Task: estimate the PBEsol on r²SCAN geometries result for Ru solute in dititanium nitride (Ti2N) [P42/mnm, #136] (rich conditions defined by equilibrium with the elemental solids or by vacancy formation energies falling to zero, other intermetallic or compound phases disregarded) (remark: not checked against measurements; a lower, disordered structure isn't counted; this route is in doubt).
Answer: activation energy for interstitial diffusion at equilibrium under Ti-rich conditions, referenced to the most stable site 2.70 eV and activation energy for interstitial diffusion at equilibrium under N-rich conditions, referenced to the most stable site 4.91 eV